Calculated properties

SnMoS2Se2 (P3m1) (+0.8% biaxial strain in the (0001) plane) was studied in r2SCAN+rVV10, where its electronic DOS in a window of about ±0.2 eV centered on the Fermi energy equals 0.169 states/eV per atom.
Within PBE+D3(BJ), NbW3S8 (P-6m2) is found to have a V/N of 17.7 Å^3/atom.
Experiment gives Pd (Fm-3m) a C44 of 72 GPa (single crystal). Within PBE, Pd is found to have a C44 of 65.21 GPa.
FeSi (P213) (lattice fixed to that of RuSi) was studied in PBEsol, where its wavenumber of the lowest-lying optical phonon at the Brillouin zone centre (negative if imaginary) equals 158.4 cm-1.
Measurements on unstrained TiO2 (phase not stated) find a band gap of 3.2 eV (pure). TiO2 (Fm-3m) (on the lattice of ZrO2) was studied in MS2, where its theoretical electronic band gap equals 1.40 eV.
Within PBE+U, NiBa2Ge2O7 (P21212) is found to have a net magnetic moment μ of 0.17 μ_B/atom.
Within AM05, NbInSr2O6 (Fm-3m) is found to have a theoretical minimum direct band gap of 3.634 eV.
NiFe3B2 (Fmm2) (-1% (001) biaxial strain) was studied in PET-OMat-S (machine-learned potential), where its E_strain equals 2.304 meV/atom and its average in-plane stress (tensile positive) equals -4.159 GPa.